DFT results

glassy Si0.69Ba0.31O0.676N0.676
functional: r²SCAN+rVV10
remark: a learned potential made the glass
mean Born effective charge (BEC) on barium atoms: 2.67 e
mean Born effective charge (BEC) on nitrogen atoms: -2.30 e
mean Born effective charge (BEC) on oxygen atoms: -2.00 e
mean Born effective charge (BEC) on silicon atoms: 3.01 e

glassy Si0.86Zr0.14O0.687N0.875
functional: r²SCAN+rVV10
remark: a learned potential made the glass
mean Born effective charge (BEC) on nitrogen atoms: -2.38 e
mean Born effective charge (BEC) on oxygen atoms: -2.00 e
mean Born effective charge (BEC) on silicon atoms: 3.32 e
mean Born effective charge (BEC) on zirconium atoms: 4.45 e

glassy 56SnO2-32.1ZnO-8.3ZrO2-3.6In2O3 (mol%)
functional: r²SCAN+rVV10
remark: a learned potential made the glass
mean Born effective charge (BEC) on indium atoms: 3.33 e
mean Born effective charge (BEC) on oxygen atoms: -2.13 e
mean Born effective charge (BEC) on tin atoms: 4.05 e
mean Born effective charge (BEC) on zinc atoms: 2.23 e
mean Born effective charge (BEC) on zirconium atoms: 5.06 e

glassy Si0.76Al0.24O1.462N0.279
functional: r²SCAN+rVV10
remark: a learned potential made the glass
mean Born effective charge (BEC) on aluminum atoms: 2.73 e
mean Born effective charge (BEC) on nitrogen atoms: -2.04 e
mean Born effective charge (BEC) on oxygen atoms: -1.72 e
mean Born effective charge (BEC) on silicon atoms: 3.20 e